First-principles data

- Sc6Al2O (Fm-3m): PBEsol+SOC electronic DOS in a window of about ±0.2 eV centered on the Fermi energy 0.951 states/eV per atom